Compound	Space group	System	Method	Remark	Shortest P–N bond length at the defect [Å]
beta-Si3N4	P63/m	P on Si's site next to P on Si's site, charge -2, C1 symmetry	PBEsol at r2SCAN's lattice	further local modes may be missing	1.541